Simulation summary

Formula  Space group  Functional  Volume [Å³/atom]
AuAg2RbSe2  Pnnm  r2SCAN+rVV10  26.7